Simulation summary

cubic HfRhPdSn (space group F-43m) was studied in r2SCAN, where its interband ε2 (3 eV) equals 11 and its interband ε2 (5 eV) equals 15.
tetragonal Mg2Ir3PdSn4 (space group P-4m2) was studied in r2SCAN, where its interband ε2 (3 eV) equals 9.3 and its interband ε2 (5 eV) equals 6.8.